Within HSE06, a (010)-oriented surface of AgAlCdTe3 in Cm (11.1 Å thin film) is found to have a computed minimum direct band gap of 2.359 eV.

Within HSE06, a (010)-oriented surface of HgSSn in P21/m (11.9 Å thin film) is found to have an electron affinity χ of 3.99 eV.

TiRuIrAl in F-43m was studied in r2SCAN+SOC, where its atomic volume equals 13.9 Å³/atom.

Within LDA, a (110)-oriented surface of In4Sc5Zr in P4/mmm (4.6 Å thin film) is found to have a work function of 3.37 eV.

Within LDA, a (100)-cut slab of AuIrTi (film thickness ~13 Å, plane indexed on the ordered lattice) is found to have a work function of 4.77 eV.

Within MACE-MPA-0 (machine-learned potential), Ag3CuGa8V2Zr2 in Fmm2 is found to have an atomic volume of 16.9 Å³/atom.

Within PBEsol, a (10-10)-oriented surface of HgLaPd in P-62m (6.7 Å thin film) (remark: doubtful) is found to have a mean density of states in a window of roughly ±0.2 eV centred on EF of 0.727 states/eV per atom.

Within r2SCAN+D3(BJ), a (10-10)-oriented surface of AsPt in P63/mmc (13.4 Å thin film) (remark: doubtful: it includes the strain energy of another functional's geometry) is found to have a specific surface energy of 0.95 J/m^2.